Calculated properties

m-Hf₀.₅Zr₀.₅O₂ (011) slab in vacuum (P21/c, 8 cation layers), layer-by-layer Hf/Zr alternation, 3 O per surface exchanged for F (2 F per O) in a 38 Å² cell by r2SCAN+rVV10 (remark: not checked against measurements) -> mean QTAIM charge of the cations in cation plane 1 from the surface (top and bottom averaged) 2.74 e, mean QTAIM charge of the cations in cation plane 2 from the surface (top and bottom averaged) 2.70 e, mean QTAIM charge of the cations in cation plane 3 from the surface (top and bottom averaged) 2.67 e, mean QTAIM charge of the cations in cation plane 4 from the surface (top and bottom averaged) 2.66 e